Simulation summary

When the homogeneous gas-phase protolytic reaction between Al(CH3)2Cl and HBr producing Al(CH3)BrCl and CH4 is calculated with ωB97X-D3(BJ), the r(Al–Br) for the bond formed in the first product is 2.24 Å, the Mayer bond order of the first product's new aluminum–bromine bond is 1.20, the q_Al (Hirshfeld, product 1) is 0.53 e, the H-C distance (new bond, second product) is 1.10 Å and the MBO(H–C) for the new bond in the second product is 1.00. When the reactant complex (RC) for the ligand-exchange reaction Sc(CH3)Br2 + Al(CH3)3 → Sc(CH3)2Br + Al(CH3)2Br in the gas phase (singlet state) is calculated with ωB97X-D3(BJ), the Al-Br bond distance (bond that forms during the reaction) is 4.54 Å and the MBO(Al–Br) for the bond formed during the reaction is 0.00. When the reactant complex of the gas-phase ligand exchange WBr5 + Al(C2H5)3 → W(C2H5)Br4 + Al(C2H5)2Br (doublet) is calculated with ωB97X-D3(BJ), the Al-Br bond distance (bond that forms during the reaction) is 2.70 Å and the MBO(Al–Br) for the bond formed during the reaction is 0.30.